First-principles data

| compound | symmetry | system | functional | remark | minimum In-P bond length in the P core [Å] | length of the most extended indium–phosphorus bond at the phosphorus core [Å] | length of the shortest phosphorus-phosphorus bond at the P core [Å] | longest P–P bond length in the P dislocation core [Å] |
|---|---|---|---|---|---|---|---|---|
| InP | F-43m | Frank partial of vacancy type, Burgers vector 1/3⟨111⟩, line along ⟨110⟩, fault plane (111), lowest core structure found, dipole array with cores 18 Å apart | r²SCAN | not checked against measurements | 2.50 | 3.06 | 2.23 | 2.26 |